{"compound": "monoclinic HfZrS₂Se₂", "space_group": "P2₁/m", "system": "two-dimensional crystal, N = 2 layers", "method": "HSE06+D3", "ionisation energy [eV]": 6.45}
{"compound": "tetragonal Mg₃HfPd₄", "space_group": "P4/mmm", "method": "BEEF-vdW", "average DOS within approximately ±0.4 eV of the Fermi level [states/eV per atom]": 0.519}
{"compound": "monoclinic BaSiSe₃", "space_group": "C2/m", "method": "DFT (PBEsol)", "lowest optical-branch frequency at the BZ center (negative for an imaginary mode) [cm-1]": 33.42}
{"compound": "tetragonal Hf₄InGa", "space_group": "P4/mcc", "system": "neutral V_Hf, 24-atom cell, μi = μi(pure element)", "method": "OFR2", "remark": "doubtful: it includes the strain energy of another functional's geometry", "energy of formation [eV]": 2.94}
{"compound": "rhombohedral Ba₃La₄O₉", "space_group": "R3", "method": "HSE06 hybrid DFT", "formation energy per atom [eV per atom]": -3.19}
{"compound": "monoclinic strontium pyrovanadate (Sr₂V₂O₇)", "space_group": "C2/m", "system": "Ti_V, 1/6 substitution", "method": "LDA+U", "net spin magnetisation per cell [Bohr magnetons]": 1, "maximum local spin moment [Bohr magnetons]": 0.415}
{"compound": "tetragonal MnPd₄Cu₄", "space_group": "I4/mmm", "method": "HSE06 hybrid DFT", "magnetic moment [μB/atom]": 0.52}
{"compound": "YB6", "space_group": "Pm-3m", "system": "Au substituting for Y, 1 in 4", "method": "r2SCAN meta-GGA", "average DOS within approximately ±0.4 eV of the Fermi level [states/eV per atom]": 0.120}
{"compound": "rhombohedral In₄P₃As (112̄0) surface", "space_group": "R3m", "system": "6.3-Å-thick slab", "method": "r2SCAN meta-GGA", "ionisation energy [eV]": 5.35}
{"compound": "orthorhombic PtCo₅Al₆", "space_group": "Cmmm", "method": "DFT-LDA", "magnetic moment [μB/atom]": 0.07}
{"compound": "Ba4Au3Al", "space_group": "Pmm2", "system": "neutral Ba vacancy (site 3 of 4), 32-atom cell", "method": "HSE06 hybrid DFT", "average DOS within approximately ±0.4 eV of the Fermi level [states/eV per atom]": 0.623}
{"compound": "W2Al5", "space_group": "P4/mbm", "system": "(100) surface, 13.7 Å film", "method": "HSE06 hybrid DFT", "vacuum work function [eV]": 4.65}
{"compound": "trigonal RbNiInCl₆ (112̄0) surface", "space_group": "P312", "system": "6.3-Å-thick slab", "method": "MACE-MPA-0 (machine-learned potential)", "specific surface energy [J m⁻²]": 0.12}
{"compound": "orthorhombic Ta₂WVS₈", "space_group": "Pmm2", "method": "r2SCAN+D3(BJ)-ATM", "average DOS within approximately ±0.4 eV of the Fermi level [states/eV per atom]": 0.289, "spin polarization around the Fermi energy [%]": -15.07, "maximum local spin moment [Bohr magnetons]": 1.320}
{"compound": "B2S2O9", "space_group": "C2", "system": "sheet, 2 layers", "method": "r2SCAN+D4", "CBM depth below vacuum [eV]": 2.03}
{"compound": "triclinic Au₂SnBi₂", "space_group": "P1̄", "method": "DFT-LDA", "average DOS within approximately ±0.4 eV of the Fermi level [states/eV per atom]": 0.414}